Within DFT-r2SCAN, tetragonal SrCaCo4P4 (P4/mmm) (remark: the magnetic order is undecided) is found to have a maximum atomic magnetic moment μ_max of 0.68 μB, a saturation magnetic polarisation Js of 0.20 T, a spin polarization ratio at the Fermi energy (absolute value) of 23 % and a magnetic energy difference ΔE = E_other − EFM (lowest-energy other order) of 1 meV per magnetic atom.
orthorhombic VBi (Cmcm) was studied in r2SCAN+rVV10, where its maximum atomic magnetic moment μ_max equals 2.41 μB, its saturation magnetic polarisation Js equals 0.00 T, its spin polarization ratio at the Fermi energy (absolute value) equals 0.00 % and its magnetic energy difference ΔE = E_other − EFM (lowest-energy other order) equals -191.1 meV per magnetic atom.